First-principles data

Calculations on IrNi5 [C2/m, no. 12] with DFT (PBEsol) yield a shortest distance from Ir to its first shell of neighbours of 2.500 Å and a longest distance from Ir to its first shell of neighbours of 2.513 Å.

With hybrid DFT (HSE06), we obtain for Ba3IrO6 [C2/m, no. 12] a shortest distance from Ir to its first shell of neighbours of 1.933 Å and a longest distance from Ir to its first shell of neighbours of 1.936 Å.